First-principles data

| formula | symmetry | functional | result |
|---|---|---|---|
| LaYSc2O6 | P-3m1 | RPBE | calculated minimum direct band gap 3.341 eV |
| ZrTaN2 | P-6m2 | PBE | incompressibility 287 GPa |